Computed values

[r2SCAN] zinc-blende cadmium(II) sulfide [F-43m, No. 216], C on the Cd site: closest carbon–sulfur distance, charge state +2 = 1.71 angstrom, off-center displacement of C (charge state +2) = 0.87 angstrom, closest carbon–sulfur distance, charge state +1 = 1.78 angstrom, off-center displacement of C (charge state +1) = 0.71 angstrom, closest carbon–sulfur distance, charge state 0 = 1.69 angstrom, off-center displacement of C (charge state 0) = 1.94 angstrom
[HSE06] single C atom adsorbed on a suspended 2H-MoS2 monolayer (remark: the same atoms are lower as another defect; such sites, shapes and spins missed their lab check): nearest-neighbor distance of the C atom (to S) in the -1 charge state = 1.78 angstrom, Bader charge of the C atom in charge state -1 = -0.60 e